DFT results

Calculations on Ag on a lattice site in diamond cubic silicon (charge -1, spin 1, about C3v symmetry, nucleus: Si with 4 Si at 2.35 to 2.36 Å, 3.85 Å from the atom with the most spin, mean of 6 alike) with hybrid DFT (HSE06) (remark: the ground state is unsure; the isotropic part lacks core polarization) yield a smallest-magnitude principal value of the ²⁹Si hyperfine tensor of -3.55 MHz, a ²⁹Si principal hyperfine coupling constant (intermediate in magnitude) of -4.04 MHz and a ²⁹Si A-tensor eigenvalue of greatest magnitude of -9.04 MHz.